Simulation summary

| Compound | Symmetry | Case | Theory | Remark | Result |
|---|---|---|---|---|---|
| ZrC | Fm-3m, #225 | solute Hf atoms, rich limits set by the pure elements or spontaneous vacancies, ignoring other compounds | optB86b-vdW on r²SCAN geometries | the same calculation in r2SCAN missed its lab check; this route is in doubt | equilibrium activation energy for diffusion by the Zr vacancy mechanism, relative to its most stable site (Zr-rich limit) 12.47 eV; equilibrium activation energy Q for diffusion via Zr vacancies in the C-rich limit, measured from its lowest-energy site 11.28 eV |
| ZrN | Fm-3m | dissolved Fe, rich limits set by the pure elements or spontaneous vacancies, ignoring other compounds | RPBE on r²SCAN geometries | the same calculation in r2SCAN missed its lab check | equilibrium activation energy for diffusion by the Zr vacancy mechanism, relative to its most stable site (Zr-rich limit) 4.92 eV; equilibrium activation energy Q for diffusion via N vacancies in the Zr-rich limit, measured from its lowest-energy site 2.47 eV; equilibrium activation energy Q for diffusion via Zr vacancies in the N-rich limit, measured from its lowest-energy site 2.63 eV; equilibrium activation energy for diffusion by the N vacancy mechanism, relative to its most stable site (N-rich limit) 8.06 eV |
| ZrSi2 | Cmcm, #63 | solute Hf atoms, rich limits set by the pure elements or spontaneous vacancies, ignoring other compounds | optB86b-vdW on r²SCAN geometries | the same calculation in r2SCAN missed its lab check | equilibrium activation energy for diffusion by the Zr vacancy mechanism, relative to its most stable site (Zr-rich limit) 8.73 eV; equilibrium activation energy Q for diffusion via Zr vacancies in the Si-rich limit, measured from its lowest-energy site 6.66 eV |